Simulation summary

| formula | space group | case | functional | remark | result |
|---|---|---|---|---|---|
| zinc blende gallium bismide(110) surface | - | 6.7 Å thick film | DFT (LDA) | - | calculated band-gap energy 0.00 eV |
| PdNiSi2 | Pmn2_1 | neutral silicon vacancy (site 2 of 2), 32 atoms per supercell, pure elements as reference | DFT-r2SCAN | - | formation energy 0.78 eV |
| YSc2N3(110) surface | I4/mmm | 4.6 Å thick film | DFT-PBEsol | - | mean nearest-neighbour distance 2.152 Å; film thickness measured between the outermost atomic centers 2.436 Å; minimum distance between any two atoms 2.075 Å |
| Sr2HfZrO6(100) surface | I4/m | 8.6 Å thick film | optB88-vdW | - | electron affinity χ 2.12 eV |
| AgInSe2 | P3m1 | - | PBE+D3(BJ) | - | average DOS within approximately ±0.2 eV of the Fermi level 0.180 states/eV per atom |
| Li2Bi2Se3S(100) surface | Imm2 | 5.6 Å thick film | DFT (LDA) | - | calculated band-gap energy 0.89 eV |
| CaCeZr2O7 | Imma | lanthanum on the zirconium site (site 2 of 2), 1/8 substitution | DFT-PBE | - | substitutional energy 2.72 eV |
| SrCaSn | Pnma | (010) surface, 10.3 Å film | DFT-PBEsol | - | γ_surf 0.74 J m⁻² |
| CdS | P63mc | (10-10) surface, 7.3 Å film | DFT-PBE | - | mean nearest-neighbour distance 2.465 Å; film thickness measured between the outermost atomic centers 6.691 Å; minimum distance between any two atoms 2.410 Å |
| In2SeS | P-3m1 | neutral S vacancy, 32-atom cell, from the pure elements | PET-MAD-S 1.6 (machine-learned potential) | doubtful: it includes the strain energy of another functional's geometry | formation energy 2.88 eV |
| Cd3In(10-10) surface | R-3m | 4.8 Å thick film | DFT-PBEsol | - | average DOS within approximately ±0.2 eV of the Fermi level 0.424 states/eV per atom |
| ordered AlSe0.5S0.5 | - | neutral aluminum antisite on the selenium site in a sheet, simulation box of 36 atoms | DFT-PBEsol | doubtful | E_vac − EF 4.71 eV |
| CrSiTeS2 | - | 2D sheet | rSCAN | not the ground state; doubtful: it includes the strain energy of another functional's geometry | formation energy from the elements -0.62 eV/atom |
| SnSi5Ge5C | Cm | - | DFT-PBEsol | - | ΔE_mix vs. Cm SnSi5Ge6 and Cm SnSi5C6 91.63 meV per atom |
| rock salt caesium bromide(001) surface | - | 3.6 Å thick film | revPBE+D3(BJ) | - | electron affinity χ 1.24 eV |
| Tl3AsSe2S | Cm | - | PET-OMAD-S (machine-learned potential) | - | aggregate shear-wave velocity VS 0.918 km s⁻¹; elastic-constant Debye temperature TD 102.7 K |